DFT results

| Formula | Space group | Theory | Result |
|---|---|---|---|
| Cd5HgO6 | C2/m, No. 12 | hybrid DFT (HSE06) | calculated smallest direct band-gap energy Eg,dir 0.32 eV; calculated SOC-corrected band gap 0.23 eV; density 8.98 g cm⁻³; E_compound − E_competing phases 53 meV per atom |
| Ga3La2NaGeAs4O2 | P3m1, No. 156 | hybrid DFT (HSE06) | calculated smallest direct band-gap energy Eg,dir 0.22 eV; density 5.26 g cm⁻³; E_compound − E_competing phases 29 meV per atom |
| Ga2Al6P6S3 | Cmc21 | r2SCANh | calculated smallest direct band-gap energy Eg,dir 3.23 eV; calculated SOC-corrected band gap 3.07 eV; density 2.70 g cm⁻³; E_compound − E_competing phases 30 meV per atom |
| Ta2Ti2O9 | P2/m, No. 10 | hybrid DFT (HSE06) | calculated smallest direct band-gap energy Eg,dir 3.74 eV |